r2SCAN+rVV10 predicts that a Co2Al9(101)/bismuth selenide (0001) junction (remark: this method failed a lab check: work of separation) has a work of separation of 0.92 J/m².

r2SCAN + spin-orbit coupling predicts that negative charge carriers (e⁻) in Ag2In2GeSe6 (Cc) (remark: The undoped crystal's own electrons and holes change the coefficient by 10 μV/K or more up to 10¹⁸ per cm³ at 900 K, and the second set's often at heavier doping and lower temperature too. Those values hang on the gap, and on giving electrons and holes the same relaxation time. r2SCAN usually makes a gap too narrow. HSE06 gives these bands a gap of 1.34 eV) has a highest power factor over relaxation time (with a coefficient of at least 100 microvolt per K, 900 K) of 8.6 ×10¹⁰ W/(m K² s).

r2SCAN gives SrRuTeO6 (P312) a rms displacement along one axis at 0 K (Sr) of 0.042 Å, a rms displacement along one axis at 0 K (Ru) of 0.033 Å, a rms displacement along one axis at 0 K (Te) of 0.031 Å and a rms displacement along one axis at 0 K (O) of 0.058 Å.

r2SCAN + spin-orbit coupling predicts that V2NiRu (P4/mmm) has an orbital moments (spins along c, Ni) of 0.020 μB.

r2SCAN+U predicts that BaMo2O2(P2O7)2 (P21/c) (at T = 300 K) has a frequency below which heat is carried in 100 nm grains (90%) of 289 cm-1.

r2SCAN + spin-orbit coupling predicts that electrons in Sr2GeSe4 (Ama2) has a Seebeck coefficient at 600 K (doping 1e+21 per cm³) of -25 μV/K.

r2SCAN + spin-orbit coupling predicts that Mg2MnAl3 (Cmcm) has an orbital moments (spins along c, Mn) of 0.021 μB and an orbital moments (spins along a, Mn) of 0.019 μB.

r2SCAN with HSE06 band edges predicts that vanadium on the Mg site in BiMgVO5 (P21/c) (at the allowed chemical potentials that minimize its formation energy) (remark: further charges may be stable) has a formation energy with Fermi level at valence band top (charge +3) of -5.85 eV, a formation energy with Fermi level at valence band top (charge +2) of -4.55 eV, a formation energy with Fermi level at valence band top (charge +1) of -2.52 eV and a formation energy with Fermi level at valence band top (charge 0) of 0.68 eV.

r2SCAN gives YCo2Ge2 (I4/mmm) a Neel temperature of 129 K, a mean field temperature of 184 K, a Curie Weiss temperature of -251 K, a magnon bandwidth of 228 meV, a fastest magnon speed of 99 km/s and a slowest magnon speed of 36 km/s.

r2SCAN predicts that InAsO4·H2O (P-1) (at T = 300 K) has a frequency below which heat is carried (90%) of 126 cm-1.

r2SCAN with HSE06 band edges gives a Nb atom occupying a Zr lattice site in Bi2PdZrO6 (C2) (at the allowed chemical potentials that minimize its formation energy) (remark: further charges may be stable) a formation energy with Fermi level in mid gap of -0.01 eV.

r2SCAN + spin-orbit coupling gives Zr2CuGe4 (Cmcm) (remark: The undoped crystal's own electrons and holes change the coefficient by 10 μV/K or more up to 10²¹ per cm³ at 300 K, up to 10²¹ at 600 K and up to 10²¹ at 900 K, and the second set's often at heavier doping and lower temperature too. Those values hang on the overlap, and on giving electrons and holes the same relaxation time) a undoped Seebeck coefficient (c, 300 K) of 4 μV/K, a undoped Seebeck coefficient (c, 600 K) of 4 μV/K and a undoped Seebeck coefficient (c, 900 K) of 5 μV/K.

r2SCAN+rVV10 with HSE06 band edges predicts that the cubic zirconia(111)/lead sulfide (100) interface (remark: this method missed its lab check) has a conduction offset (film less substrate) of 1.75 eV.

r2SCAN predicts that gold-197 Mössbauer spectra of SrYAuSe2S (Cmcm) has a quadrupole splitting (Au) of 0.74 mm/s, a field gradient Vzz (Au) of 6.11 ×10²¹ V/m² and a field gradient's asymmetry (Au) of 0.93.

r2SCAN gives PbEr2S4 (Pnma) (remark: 4f levels left out) a calculated band gap with spin-orbit coupling of 2.24 eV and a calculated least direct gap with spin-orbit coupling of 2.46 eV.

r2SCAN gives BaIrSbO6 (P312) a field gradient Vzz (Ir) of -35.1 ×10²¹ V/m² and a field gradient's asymmetry (Ir) of 0.00.